Calculated properties

Experimentally, ZnCo2O4 (spinel, Fd-3m) has a highest zone-centre phonon of 686.31 cm⁻¹ (A1g, Raman-active modes only, cation-disordered electrodeposited film). When zinc cobaltite (Fd-3m, No. 227) is calculated with PBEsol, harmonic, the lowest non-acoustic phonon frequency at Γ using the PBEsol functional (negative values denote imaginary modes) is 176 cm⁻¹, the PBEsol maximum zone-center phonon frequency without the nonanalytic term is 698 cm⁻¹, the lowest phonon frequency at cell-doubling q-points (PBEsol, negative if imaginary) is 107 cm⁻¹, the most negative phonon frequency (PBEsol, 0 if no imaginary modes) is 0 cm⁻¹, the maximum phonon frequency (PBEsol) is 698 cm⁻¹ and the average phonon wavenumber in GGA-PBEsol is 424 cm⁻¹. We ran PBEsol, harmonic on Zr3Hg2H5 (P4/nmm) and found that its lowest non-acoustic phonon frequency at Γ using the PBEsol functional (negative values denote imaginary modes) is 14 cm⁻¹, its PBEsol maximum zone-center phonon frequency without the nonanalytic term is 1260 cm⁻¹, its lowest phonon frequency at cell-doubling q-points (PBEsol, negative if imaginary) is -6 cm⁻¹ and its maximum phonon frequency (PBEsol) is 1302 cm⁻¹. We ran PBEsol, harmonic on scandium oxide fluoride (Fddd, No. 70) and found that its lowest non-acoustic phonon frequency at Γ using the PBEsol functional (negative values denote imaginary modes) is -58 cm⁻¹, its PBEsol maximum zone-center phonon frequency without the nonanalytic term is 635 cm⁻¹, its lowest phonon frequency at cell-doubling q-points (PBEsol, negative if imaginary) is 43 cm⁻¹, its most negative phonon frequency (PBEsol, 0 if no imaginary modes) is -58 cm⁻¹ and its maximum phonon frequency (PBEsol) is 698 cm⁻¹. When AcP (Fm-3m) is calculated with PBEsol, harmonic, the lowest non-acoustic phonon frequency at Γ using the PBEsol functional (negative values denote imaginary modes) is 139 cm⁻¹, the PBEsol maximum zone-center phonon frequency without the nonanalytic term is 139 cm⁻¹, the lowest phonon frequency at cell-doubling q-points (PBEsol, negative if imaginary) is 67 cm⁻¹, the most negative phonon frequency (PBEsol, 0 if no imaginary modes) is 0 cm⁻¹, the maximum phonon frequency (PBEsol) is 269 cm⁻¹ and the average phonon wavenumber in GGA-PBEsol is 144 cm⁻¹.